O substituting for N (next to 3 Ge) in Ge3Si3N8 (P-6) (6.25% O) was studied in HSE, where its calculated widest band gap in the vicinity of the Fermi level equals 3.727 eV and its calculated HOMO-LUMO energy gap ΔEHL equals 0.000 eV.
Within HSE, a neutral missing Cd atom (V_{Cd}) in defect chalcopyrite CdGa₂Te₄ (I4̄, no. 82) (35-atom simulation cell) is found to have a total spin moment ms of the cell of 2 Bohr magnetons and a largest local magnetic moment (spin contribution) of 0.217 Bohr magnetons.
Within GGA-PBE, the (11-20) surface of Co2Pd (P-3m1) (6.6 Å film) is found to have a total magnetic moment per atom of 1.33 μB per atom.
The (010) surface plane of Ti₂CN (C2/m, no. 12) (d_slab = 6.0 Å) was studied in GGA-PBE (remark: doubtful), where its density of electronic states g(E) within roughly 0.2 eV on either side of the Fermi level equals 0.505 states/eV per atom.